First-principles data

the Σ9 (114)[1-10] symmetric tilt grain boundary in fcc Rh by LAK + Landauer transport (remark: the same calculation in r2SCAN missed its lab check) => RA 0.399 fΩ m², mean probability of electron backscattering at the interface 48.8 %, area-normalised Landauer conductance, G/A 1.224 ×10¹⁵ S/m²
(30-31) symmetric tilt grain boundary about the [1-210] axis in hcp Ru by LAK + Landauer transport (remark: the same calculation in r2SCAN missed its lab check; a lower structure may exist) => RA 0.699 fΩ m², mean probability of electron backscattering at the interface 50.6 %, area-normalised Landauer conductance, G/A 0.7240 ×10¹⁵ S/m²
fcc Ir [111]-tilt asymmetric GB (-1 7 -6)/(-2 3 -1) (33.3°) by PBEsol + Landauer transport (remark: the same calculation in r2SCAN missed its lab check; may not be converged) => RA 0.700 fΩ m², mean electron reflectivity seen from the (-1 7 -6) grain 58.4 %, mean electron reflectivity seen from the (-2 3 -1) grain 58.7 %, area-normalised Landauer conductance, G/A 0.8364 ×10¹⁵ S/m²
the asymmetric 40.5° grain boundary (5 -14 3)/(-5 -13 6) (Σ23) in bcc Mo by PBEsol + Landauer transport (remark: the same calculation in r2SCAN missed its lab check) => RA 0.889 fΩ m², mean electron reflectivity seen from the (5 -14 3) grain 53.0 %, mean electron reflectivity seen from the (-5 -13 6) grain 52.5 %, area-normalised Landauer conductance, G/A 0.5935 ×10¹⁵ S/m²
the Σ3 (552)/(112)[1-10] asymmetric tilt grain boundary in bcc W by PBEsol + SOC + Landauer transport (remark: the same calculation in r2SCAN missed its lab check) => RA 1.60 fΩ m², mean electron reflectivity seen from the (552) grain 55.2 %, mean electron reflectivity seen from the (112) grain 55.7 %, area-normalised Landauer conductance, G/A 0.3466 ×10¹⁵ S/m²
Σ5 (210)[001] symmetric tilt grain boundary in θ-CuAl2 by PBEsol + Landauer transport (remark: the same calculation in r2SCAN missed its lab check on pure metals' clean boundaries; may include another fault beside the boundary) => RA 0.559 fΩ m², mean probability of electron backscattering at the interface 34.5 %, area-normalised Landauer conductance, G/A 0.6175 ×10¹⁵ S/m²
Σ3 (111)[1-10] symmetric tilt grain boundary (coherent twin) in fcc Cu by PBEsol + Landauer transport (remark: the same calculation in r2SCAN missed its lab check) => RA 0.0287 fΩ m², mean probability of electron backscattering at the interface 3.10 %, area-normalised Landauer conductance, G/A 1.080 ×10¹⁵ S/m²